Simulation summary

## TiGa2Al (I-4m2, #119)
r²SCAN results
occupation n_3p per Al atom: 2.1
barycentre of the filled part of the Al 3p band referenced to the Fermi energy: -3.92 eV

## SrMgGa3 (I-4m2, #119)
r²SCAN results
lightness in the CIE L*a*b* color space: 81
color coordinate a*: -1
b* (CIELAB color): 0.00
chroma (C*_ab): 1

## YBO3 (R-3c, #167)
HSE06 results
calculated electronic band gap: 7.05 eV

## Mn4(C2O4)(PO4)2·2H2O (P21/c)
HSE06 results
largest sphere-integrated Mn moment magnitude: 4.23 Bohr magnetons

## YPd12In3 (P4/mmm)
r²SCAN results
C_abs/V of a small sphere in water (400–700 nm): 16 μm²/μm³
C_abs/V of a small sphere in water (700–1350 nm): 5.3 μm²/μm³

## ScCo2Si3 (C2/m, #12)
r²SCAN results
Re(ε) at 633 nm: 6.6
imaginary relative permittivity (2nk) at 633 nm: 17

## Sc2AsS (P63/mmc)
r²SCAN results
ρ × λ (worst axis): 26.9 ×10⁻¹⁶ Ω m²

## CaAg2GeSi (I4mm, #107)
r²SCAN results
single-crystal elastic constant C11: 132 GPa
single-crystal elastic constant C12: 36.4 GPa
single-crystal elastic constant C13: 59.2 GPa
single-crystal elastic constant C33: 141 GPa
single-crystal elastic constant C44: 41.8 GPa
single-crystal elastic constant C66: 29.3 GPa

## TaVO4 (C2/m, #12)
r2SCAN+U results
maximum spin moment within an atomic sphere: 1.47 Bohr magnetons

## Rb3PaNp2Te6 (C2/m, #12)
r2SCAN+rVV10 results
intraband plasma frequency: 0.79 eV
rms Fermi velocity ⟨v_F²⟩^(1/2): 1.34 ×10⁵ m/s
ρ_0 × λ: 126 ×10⁻¹⁶ Ω m²
ħω_p,min: 0.56 eV
Drude plasma energy (maximum over directions): 0.93 eV
product of bulk resistivity and mean free path (ρ_0λ) along the optimal axis: 83.4 ×10⁻¹⁶ Ω m²

## BaCaMgAu2 (I-4m2, #119)
r²SCAN results
single-crystal elastic constant C11: 56.0 GPa
single-crystal elastic constant C12: 37.0 GPa
single-crystal elastic constant C13: 32.4 GPa
single-crystal elastic constant C33: 65.6 GPa
single-crystal elastic constant C44: 10.8 GPa
single-crystal elastic constant C66: 22.2 GPa

## SnGeOF2 (C2/m, #12)
r2SCAN+rVV10 results
single-crystal elastic constant C44: 18.1 GPa
single-crystal elastic constant C55: 20.2 GPa
single-crystal elastic constant C66: 10.1 GPa
single-crystal elastic constant C15: -6.8 GPa
single-crystal elastic constant C25: 0.5 GPa
single-crystal elastic constant C35: 3.5 GPa